{"formula": "H-decorated O vacancy near the interface of amorphous Al2O3 on amorphous In3GaZn2O8", "case": "5.2 Å into the a-Al2O3 from interface 1", "xc": "r2SCAN", "remark": "one site in one model; the defect moves or rebonds away from this site; a lower state of another sort isn't counted; a lower structure may be missing; the passivant doesn't stay bonded at the defect; includes a wider rearrangement of the stack; not checked against measurements", "energy change on passivation, atoms exchanged with H2 molecules, Fermi level at midgap of amorphous In3GaZn2O8 (negative if exothermic) [eV]": -1.64}
{"formula": "an N vacancy with added 2 H near the interface of Al2SiO5 on GaN(0001)", "case": "1.5 Å into the GaN from interface 1, the Ga face, (0001), of GaN against Al2SiO5", "xc": "HISS", "remark": "one site in one model; the defect moves or rebonds away from this site; includes a wider rearrangement of the stack; not checked against measurements", "passivation energy ΔE_pass w.r.t. molecular H2 at EF − E_VBM = Eg/2 in GaN (< 0 if exothermic) [eV]": 1.15}
{"formula": "C_O with an additional H near the a-SiO2/a-InGaZnO4 interface, model 2", "case": "3.7 Å into the a-InGaZnO4 from interface 1", "xc": "HSE06", "remark": "one site in one model; includes a wider rearrangement of the stack; an unsure charge correction; the passivant doesn't stay bonded at the defect; its depth differs with its charge; not checked against measurements", "energy change on passivation, atoms exchanged with H2 molecules, Fermi level at midgap of amorphous InGaZnO4 (negative if exothermic) [eV]": -1.10}
{"formula": "Mg on Ga's site with added H near the interface of pseudomorphic Al0.25Ga0.75N on GaN(0001)", "case": "3.7 Å inside GaN from interface 1, Al0.25Ga0.75N/GaN on the (0001) Ga face", "xc": "HISS", "remark": "one site in one model; not checked against measurements", "passivation energy ΔE_pass w.r.t. molecular H2 at EF − E_VBM = Eg/2 in GaN (< 0 if exothermic) [eV]": -0.07}
{"formula": "regular Si-Si bond with added 2 H near the interface of SiO2 on Si0.5Ge0.5(001) strained to Si", "case": "at a depth of 1.6 Å in the Si0.5Ge0.5 from interface 1", "xc": "r2SCAN", "remark": "one site in one model; includes a wider rearrangement of the stack; its depth differs with its charge; not checked against measurements", "passivation energy ΔE_pass w.r.t. molecular H2 at EF − E_VBM = Eg/2 in Si0.5Ge0.5 (< 0 if exothermic) [eV]": 0.12}
{"formula": "H-decorated V_N near the interface between Si3N4 and the polar GaN surfaces", "case": "N-face (000-1) GaN/a-Si3N4 interface 2, 1.4 Å into the Si3N4", "xc": "r2SCAN", "remark": "one site in one model; the passivant doesn't stay bonded at the defect; its depth differs with its charge; not checked against measurements", "passivation energy ΔE_pass w.r.t. molecular H2 at EF − E_VBM = Eg/2 in GaN (< 0 if exothermic) [eV]": -1.59}
{"formula": "Ge vacancy with added 4 H near the interface of pseudomorphic Si0.5Ge0.5 on Si(001)", "case": "at a depth of 3.5 Å in the Si0.5Ge0.5 from interface 1", "xc": "HISS", "remark": "one site in one model; not checked against measurements", "passivation energy ΔE_pass w.r.t. molecular H2 at EF − E_VBM = Eg/2 in Si0.5Ge0.5 (< 0 if exothermic) [eV]": -2.68}
{"formula": "V_Ga decorated with H near the a-HfO2/a-InGaZnO4 interface", "case": "1.0 Å into the a-InGaZnO4 from interface 1", "xc": "HISS", "remark": "one site in one model; includes a wider rearrangement of the stack; an unsure charge correction; a broken-symmetry spin state; not checked against measurements", "energy change on passivation, atoms exchanged with H2 molecules, Fermi level at midgap of amorphous InGaZnO4 (negative if exothermic) [eV]": -2.74}
{"formula": "O vacancy with added H near the interface of SiO2 on the polar faces of 4H-SiC (model 3)", "case": "0.8 Å into the amorphous SiO2 from interface 1, the Si face (0001) of 4H-SiC against SiO2", "xc": "HSE06", "remark": "one site in one model; not checked against measurements", "passivation reaction energy referenced to H2 molecules, with the Fermi level at midgap of 4H-SiC (negative = exothermic) [eV]": 0.66}
{"formula": "arsenic vacancy with an added hydrogen atom near the interface of Al2O3 deposited on cation-terminated In0.5Ga0.5As(001)", "case": "7.9 Å deep in In0.5Ga0.5As, from interface 1 at its cation-terminated top (001) face bordering Al2O3", "xc": "r2SCAN", "remark": "one site in one model; not checked against measurements", "passivation energy ΔE_pass w.r.t. molecular H2 at EF − E_VBM = Eg/2 in In0.5Ga0.5As (< 0 if exothermic) [eV]": -0.15}
{"formula": "substitutional N on the Si site with added H near the Si3N4/Si(001) interface", "case": "at a depth of 9.0 Å in the Si from interface 2", "xc": "r2SCAN", "remark": "one site in one model; the passivant doesn't stay bonded at the defect; not checked against measurements", "ΔE_pass (molecular H2 reference, EF at Si midgap, negative if exothermic) [eV]": -0.67}
{"formula": "oxygen dangling bond (two hafnium neighbors) with added hydrogen close to the interface of amorphous HfO2 on single-layer MoS2", "case": "1.2 Å into the a-HfO2 from interface 2", "xc": "HSE06+D3(BJ)", "remark": "one site in one model; a lower structure may be missing; not checked against measurements", "ΔE_pass vs. H2 molecules, Fermi level at the monolayer MoS2 midgap (exothermic < 0) [eV]": -2.03}
{"formula": "a Si vacancy with added 4 H near the interface of Si4O5N2 on Si(001)", "case": "3.4 Å into the Si from interface 1", "xc": "HISS", "remark": "one site in one model; a nearby site is lower; a lower state of another sort isn't counted; a broken-symmetry spin state; not checked against measurements", "ΔE_pass (molecular H2 reference, EF at Si midgap, negative if exothermic) [eV]": -4.10}
{"formula": "a regular Ge-Ge bond with added H near the interface of GeO2 on Ge(001)", "case": "1.1 Å into the Ge from interface 1", "xc": "HSE06", "remark": "one site in one model; the passivant doesn't stay bonded at the defect; the defect moves or rebonds away from this site; includes a wider rearrangement of the stack; not checked against measurements", "ΔE_pass (molecular H2 reference, EF at Ge midgap, negative if exothermic) [eV]": 0.01}
{"formula": "complex of one indium vacancy and 2 additional hydrogen atoms near the boundary between an amorphous Al2O3 film and bixbyite-phase In2O3(001)", "case": "3.7 Å deep in bixbyite-phase In2O3, relative to interface 1", "xc": "HSE06", "remark": "one site in one model; not checked against measurements", "ΔEr (exothermic if negative) for passivation with H2 molecules as the atom source or sink, at εF = midgap of In2O3 (bixbyite) [eV]": -5.29}
{"formula": "O vacancy with 2 H atoms added near the interface between amorphous SiO2 and β-Ga2O3(-201)", "case": "interface 1, 1.0 Å deep in β-Ga2O3", "xc": "HSE06", "remark": "one site in one model; the passivant doesn't stay bonded at the defect; its depth differs with its charge; not checked against measurements", "passivation reaction energy (negative if exothermic) exchanging atoms with H2 molecules (Fermi level at mid-gap of β-Ga2O3) [eV]": -2.56}
{"formula": "a Si vacancy with added 4 H near the interface of Si2N2O on Si(001)", "case": "3.5 Å into the Si from interface 1", "xc": "r2SCAN", "remark": "one site in one model; a broken-symmetry spin state; not checked against measurements", "ΔE_pass (molecular H2 reference, EF at Si midgap, negative if exothermic) [eV]": -3.62}
{"formula": "tungsten substituting for zinc together with added hydrogen near the amorphous HfO2/amorphous InGaZn4O7 interface", "case": "0.3 Å into the a-HfO2 from interface 1", "xc": "HISS", "remark": "one site in one model; includes a wider rearrangement of the stack; the passivant doesn't stay bonded at the defect; not checked against measurements", "energy change on passivation, atoms exchanged with H2 molecules, Fermi level at midgap of amorphous InGaZn4O7 (negative if exothermic) [eV]": -1.44}
{"formula": "B on Si's site with added H near the interface of SiO2 on Si0.75Ge0.25(001) strained to Si", "case": "3.5 Å into the Si0.75Ge0.25 from interface 1", "xc": "HISS", "remark": "one site in one model; not checked against measurements", "passivation energy ΔE_pass w.r.t. molecular H2 at EF − E_VBM = Eg/2 in Si0.75Ge0.25 (< 0 if exothermic) [eV]": 0.44}
{"formula": "O vacancy with 2 H added, near the interface between amorphous HfO2 and the amorphous SiO2 beneath it (model 2)", "case": "1.0 Å into the a-HfO2 from interface 1", "xc": "HSE06", "remark": "one site in one model; a lower structure may be missing; the passivant doesn't stay bonded at the defect; a nearby site is lower; a lower state of another sort isn't counted; not checked against measurements", "energy change on passivation, atoms exchanged with H2 molecules, Fermi level at midgap of amorphous HfO2 (negative if exothermic) [eV]": -0.41}
{"formula": "nitrogen substituting for oxygen together with added hydrogen near the amorphous Al2O3/amorphous InGaZnO4 interface", "case": "2.5 Å into the a-InGaZnO4 from interface 1", "xc": "HSE06", "remark": "one site in one model; includes a wider rearrangement of the stack; the passivant doesn't stay bonded at the defect; an unsure charge correction; not checked against measurements", "energy change on passivation, atoms exchanged with H2 molecules, Fermi level at midgap of amorphous InGaZnO4 (negative if exothermic) [eV]": -1.75}
{"formula": "DB_Si (Si2O back-bond configuration) with added H near the HfSiO4/Si(001) interface", "case": "0.7 Å deep in Si, interface 1, top HfSiO4/Si(001) interface", "xc": "HSE06", "remark": "one site in one model; a lower structure may be missing; this method missed its lab check", "ΔE_pass (molecular H2 reference, EF at Si midgap, negative if exothermic) [eV]": -1.28}
{"formula": "carbon substituting for oxygen together with added hydrogen near the amorphous HfO2/amorphous In2O3 interface", "case": "2.3 Å into the a-In2O3 from interface 1", "xc": "HSE06", "remark": "one site in one model; includes a wider rearrangement of the stack; an unsure charge correction; the passivant doesn't stay bonded at the defect; its depth differs with its charge; not checked against measurements", "energy change on passivation, atoms exchanged with H2 molecules, Fermi level at midgap of amorphous In2O3 (negative if exothermic) [eV]": -1.63}